Calculated properties

GGA-PBEsol predicts that CsAlTe2 (C2, No. 5) has a lattice parameter along the a axis of 13.69 Å, a cell length b of 8.058 Å and a unit-cell edge length c of 6.676 Å.
DFT-LDA predicts that CoGaGe (P4/nmm) has a DOS near EF (about ±0.2 eV) of 0.544 states/eV per atom, a near-EF spin polarization of 6.25 % and a max. atomic spin moment ms of 0.421 Bohr magnetons.
GGA-PBEsol gives a neutral missing oxygen atom (VO) (site 4 of 4) in ZnSnO3 (Pnc2, No. 30) (40 atoms per supercell, pure elements as reference) an E_f of 3.06 eV.
vdW-DF2 gives Hf substituting for Sb in Rb3SbF6 (R3) (1 in 4) (remark: doubtful: it includes the strain energy of another functional's geometry) an energy of substitution of -4.98 eV.
DFT-LDA gives the Ti3Co2Ga3(10-10) surface (P-62m, No. 189) (slab thickness = 17.1 Å) (remark: doubtful: it includes the strain energy of another functional's geometry) a surface energy γ of 2.66 J/m².
DFT-LDA gives the TiZn3(0001) surface (P63/mmc, No. 194) (slab thickness = 6.4 Å) a DOS near EF (about ±0.2 eV) of 0.986 states/eV per atom.
r²SCAN predicts that neutral silver on the strontium site (AgSr) in BaSrAgSb (F-43m, No. 216) (32-atom supercell) has an average outward displacement of the defect's nearest neighbors of 0.053 Å and a max. displacement of host atoms of 0.323 Å.
PET-OMat-S (machine-learned potential) gives neutral palladium on the scandium site (PdSc) (site 1 of 3) in Sc5PdNi4 (P4/mmm, No. 123) (40 atoms per supercell, pure elements as reference) an E_f of 0.37 eV.
r²SCAN+SOC gives the (001) surface of Ta2AlO6 (P42/mnm) (8.9 Å film) (remark: doubtful: it includes the strain energy of another functional's geometry) a surface energy γ of 2.29 J/m².
HSE predicts that a lanthanum atom occupying a calcium lattice site (LaCa) (next to 1 Ca, 12 Pt and 3 Sr) in SrCa3Pt8 (Cm, No. 8) (1/9 substitution) has a DOS near EF (about ±0.4 eV) of 0.486 states/eV per atom.
SOGGA gives Ta6C5 (C2/m) a DOS near EF (about ±0.4 eV) of 0.317 states/eV per atom.
r²SCAN gives BeHg3Te3S (Pm, No. 6) a volume of 29.7 Å³/atom.
SG4 predicts that Ti2NbCo4Ge4 (Immm, No. 71) has a DOS near EF (about ±0.4 eV) of 0.759 states/eV per atom.
HSE gives the Sr2ZnGa2(010) surface (C2/m, No. 12) (slab thickness = 7.1 Å) a DOS near EF (about ±0.2 eV) of 0.505 states/eV per atom.
BEEF-vdW gives a (10-10) thin film of RuZn2Si (approximately 10 Å thick, indexed in the ordered unit cell, with Rh on the outermost Ru sites) a work function of 4.45 eV.
OFR2 predicts that TiNb2Ru3 (P4/mmm, No. 123) (remark: doubtful: it includes the strain energy of another functional's geometry) has a ΔHf of -0.39 eV per atom.